Computed values

| compound | space group | case | method | remark | result | experiment |
|---|---|---|---|---|---|---|
| Ca2NiWO6 | I4/m | in the unit cell of Sr2NiWO6 | mBJ | - | theoretical electronic band gap 3.2 eV | - |
| Ir3Si | Pm-3m | - | r²SCAN | - | volume per atom 14 Å3/atom | - |
| ordered Ta2.5Nb0.5Sb | P-4m2 | +1% (001) biaxial strain | PET-OMAD-S (machine-learned potential) | - | strain energy 4.002 meV atom⁻¹; mean in-plane stress σ∥ (positive = tensile) 3.561 GPa | - |
| Li2PdAl | F-43m | - | GGA-PBEsol | - | polycrystalline P-wave velocity 5.219 km/s; vt (polycrystal) 2.791 km/s; ΘD (elastic) 386.0 K | - |
| VTaNb2N4 | P3m1 | P3m1 order with 9% unlike pairs | GGA-PBEsol | - | theoretical electronic band gap 0.0 eV | - |
| Sn2SSe | Pmm2 | -0.5% uniaxial strain along [010] | GGA-PBEsol | - | frequency of the lowest Γ-point optical mode (negative values denote imaginary frequencies) -45.74 cm^-1 | - |
| OsSi | P63/mmc | wurtzite input cell | GGA-PBE | - | E_f 0.5 eV/atom | OsSi (P213): formation enthalpy -65.2 kJ/mol, or -0.338 eV/atom (298 K) |
| Nb3RuN4 | P3m1 | +1.5% biaxial strain in the (0001) plane | GGA-PBE | - | near-Fermi-level density of states (DOS, window half-width ≈ 0.2 eV) 0.456 states/eV per atom | - |
| TaNiAl2 | I4/mmm | - | PET-OMat-S (machine-learned potential) | - | bulk elastic modulus 139 GPa | - |
| bixbyite In2O3 | Ia-3 | - | GGA-PBEsol | doubtful | orientationally averaged electronic relative permittivity εr,∞ 4.918; long-wavelength index of refraction (isotropic average) 2.218 | electronic permittivity 4.08 (single crystal), refractive index 1.95 (at 1250 nm) |
| NaSi2N3 | Cmc21 | sheared by +1.12% between the [100] and [001] axes | GGA-PBEsol | - | strain energy 0.369 meV atom⁻¹; shear stress component 0.997 GPa | - |
| Zr2MoHfSi4 | Pm | - | SCAN | - | near-Fermi-level density of states (DOS, window half-width ≈ 0.2 eV) 0.452 states/eV per atom | - |
| FeTe2 | P63/mmc | - | revPBE | - | theoretical electronic band gap 0.0 eV | FeTe2 (marcasite, Pnnm): band gap 0.92 eV (polycrystal, thermal gap, from data above 600 K) |
| ordered In0.5Ga0.5Se0.5Te0.5 | - | ultrathin sheet, ε_biax = -1.2% in plane | DFT-LDA | doubtful | conduction band minimum below the vacuum level 4.7 eV | - |
| CdNiCl4 | C2/m | under uniaxial strain of +2.4% in the [010] direction | r2SCAN+rVV10 | - | net magnetization 0.3 μ_B/atom | - |
| TaMo3 | Pm-3n | - | GGA-PBEsol | - | frequency of the lowest Γ-point optical mode (negative values denote imaginary frequencies) 97.65 cm^-1 | - |
| GeSiCSn | P3m1 | - | rVV10 | - | unit-cell parameter a 3.330 angstrom; lattice parameter c 23.61 angstrom; volumetric mass density 5.085 g/cm3; mean distance to the closest neighbouring atom 2.252 angstrom | - |
| ordered NiGe0.25Si0.75 | P21 | - | GGA-PBE | - | ⟨dNN⟩ (Ni site, 13-fold coordination) 2.621 angstrom | - |
| olivine-type Mg2SnS4 | - | under uniaxial strain of -1.2% in the [010] direction | HSE06@PBE | - | theoretical electronic band gap 3.1 eV | unstrained Mg2SnS4 (orthorhombic, Pnma): band gap 2.05 eV (approximate) |
| MnCo4Ni3 | P-4m2 | under uniaxial strain of -1% in the [001] direction | GGA-PBEsol | - | net magnetization 1.4 μ_B/atom | - |
| NbHfSi2 | Pmmn | - | PET-OMAD-S (machine-learned potential) | - | E_f -0.5 eV/atom | - |
| Cs4CrPtF12 | R-3m | - | GGA-PBEsol | doubtful: it includes the strain energy of another functional's geometry | E_f -2.5 eV/atom | - |
| Y9Sc2InN12 | C2/m | under uniaxial strain of +1% in the [001] direction | PET-OMat-S (machine-learned potential) | - | volume per atom 14 Å3/atom | - |
| NbVN2 | P3m1 | - | PW91 | - | near-Fermi-level density of states (DOS, window half-width ≈ 0.2 eV) 0.566 states/eV per atom; average Fermi velocity 2.598 10⁵ m/s | - |
| Ca2V3Ag2O10 | I4/mmm | - | PBE+U | - | E_f -2.2 eV/atom | - |
| ordered Sn0.2Si0.8C | P3m1 | +1.5% (11-20) biaxial strain | GGA-PBE | - | εzz (z normal to the (11-20) plane) -0.489 % | - |
| cubic BiAlO3 | - | under 2.5 GPa | GGA-PBE | - | theoretical electronic band gap 1.6 eV | - |
| HfGeO4 | P4/nbm | - | GGA-PBEsol | doubtful | effective mass of electrons 0.54 m0 | - |
| Ti3VO8 | C2/m | under uniaxial strain of -1.5% in the [010] direction | GGA-PBEsol | - | unit-cell parameter a 9.186 angstrom; b-axis lattice constant 5.735 angstrom; lattice parameter c 4.591 angstrom; volumetric mass density 4.429 g/cm3; mean distance to the closest neighbouring atom 1.911 angstrom; smallest first-neighbour distance of titanium 1.917 angstrom | - |
| TiMoN2 | P-3m1 | - | PET-OMat-S (machine-learned potential) | - | second-order elastic constant C44 211.4 GPa | - |
| cubic SrHfO3 | Pm-3m | - | PET-OMat-S (machine-learned potential) | - | volume per atom 14 Å3/atom | - |
| L12 Fe3Ga | - | +1.5% biaxial strain parallel to (001), zero out-of-plane strain | GGA-PBEsol | - | near-Fermi-level density of states (DOS, window half-width ≈ 0.2 eV) 0.478 states/eV per atom; average Fermi velocity 2.645 10⁵ m/s; spin polarisation in the vicinity of the Fermi level -29.92 %; max. atomic spin moment ms 2.354 μ_B; strain energy 5.647 meV atom⁻¹; mean in-plane stress σ∥ (positive = tensile) 5.430 GPa | unstrained Fe3Ga (Fm-3m): ordered moment 1.5 μB (for Fe, 298 K, site A) |